{"compound": "GaP", "method": "DFT (PBE)", "bulk modulus K [GPa]": 76, "lab value": "bulk modulus 88.7 GPa (zincblende)"}
{"compound": "Al4P2AsSb", "space_group": "R3m, rhombohedral", "method": "DFT (PBEsol)", "bulk modulus K [GPa]": 72}
{"compound": "BGaAl2Sb4", "space_group": "Cm, monoclinic", "method": "PET-MAD-S 1.6 (machine-learned potential)", "bulk modulus K [GPa]": 60}
{"compound": "Mo3WN4", "space_group": "P-6m2, hexagonal", "method": "DFT (PBE)", "bulk modulus K [GPa]": 351}
{"compound": "rock-salt InN", "system": "same cell size and shape as ScN", "method": "DFT (PBEsol)", "bulk modulus K [GPa]": 300, "lab value": "unstrained InN (rocksalt, Fm-3m): bulk modulus 170 GPa"}
{"compound": "Pb2Y", "space_group": "P6/mmm, hexagonal", "method": "PET-MAD-S 1.6 (machine-learned potential)", "bulk modulus K [GPa]": 56}
{"compound": "SnZn4SiO8", "space_group": "I-4, tetragonal", "method": "MACE-MPA-0 (machine-learned potential)", "bulk modulus K [GPa]": 110}
{"compound": "NdB6", "space_group": "Pm-3m, cubic", "method": "MACE-MPA-0 (machine-learned potential)", "bulk modulus K [GPa]": 200, "lab value": "bulk modulus 205 GPa (single crystal, 200 K, ultrasonic)"}
{"compound": "TiSnPb2O6", "space_group": "Pmm2, orthorhombic", "method": "MACE-MPA-0 (machine-learned potential)", "bulk modulus K [GPa]": 73}
{"compound": "PtNiCo2", "space_group": "I4/mmm, tetragonal", "method": "PET-OMat-S (machine-learned potential)", "bulk modulus K [GPa]": 166}
{"compound": "fluorite-type Al2Pt", "method": "DFT (PBEsol)", "bulk modulus K [GPa]": 138}
{"compound": "NaSb", "space_group": "P2_1/c, monoclinic", "method": "DFT (PBEsol)", "bulk modulus K [GPa]": 22}
{"compound": "epsilon-Fe", "method": "EAM (force field)", "bulk modulus K [GPa]": 102, "lab value": "Fe (Im-3m): bulk modulus 173 GPa (single crystal, from single-crystal elastic constants)"}
{"compound": "Pb3SiGe4", "space_group": "P-43m", "method": "PET-MAD-S 1.6 (machine-learned potential)", "bulk modulus K [GPa]": 50}
{"compound": "TaSi3C2Ge2", "space_group": "Cm, monoclinic", "method": "MACE-MPA-0 (machine-learned potential)", "bulk modulus K [GPa]": 110}
{"compound": "zinc-blende SiGe", "space_group": "F-43m", "method": "PET-MAD-S 1.6 (machine-learned potential)", "bulk modulus K [GPa]": 78}